Simulation summary

Ge(100)-(2×1), with one Cl on each dimer atom, etch step (*Ge)2(*GeCl)GeCl + F(g) → (*Ge)2GeClF + *GeCl• (F• breaking the Ge-Ge dimer bond), 1.28 nm² cell by rev-vdW-DF2//r2SCAN+rVV10 (remark: r2SCAN+rVV10 missed its lab check on barriers; a barrierless path may exist; a lower path may exist; any barrier to the etchant's arrival is left out; its electronic state is in doubt; semilocal DFT tends to lower or remove radicals' barriers; the saddle covers only a later part of the step; the saddle covers only part of the step) => barrier height for the reverse reaction 0.13 eV